Calculated properties

crystal, symmetry, system, theory, result, measured
monoclinic W2Mo2SSe7, Pm, +3% biaxial strain in the (001) plane, HSE06@PBE, computed band gap 1.1 eV, -
trigonal SbGaP2, P3m1, -, LDA, computed band gap 0.0 eV, -
orthorhombic In2Al2PSb3, Pmm2, -, PBE, volume 30 Å³/atom, -
Ga4PAs3, Pc, "+3% biaxial strain in the (010) plane, other dimensions held", r²SCAN, mean electron mass 0.05 m_e, "GaP0.25As0.75 (alloy, F-43m): electron mass 0.15 m_e (5.7e+18 carriers per cm³, 300 K, n-type, reflectivity and Faraday rotation)"
cubic Nb6CoCu, Pm-3, -, MACE-MPA-0 (machine-learned potential), lowest optical phonon at the zone centre (negative if imaginary) 120.8 cm⁻¹, -
HfNi12Ga3, P4/mmm, +2% biaxial strain in the (001) plane, LDA, volume 11 Å³/atom, -
orthorhombic Y4Al4Ge3Si, Amm2, +3% biaxial strain in the (001) plane, r²SCAN, density of states within about 0.4 eV of the Fermi level 0.289 states/eV per atom, -
rutile TiO2, -, -2.4% uniaxial strain along [001], GW (G0W0 from PBE), computed band gap 3.2 eV, "unstrained TiO2 (rutile, P42/mnm): band gap 3.0 eV (bulk)"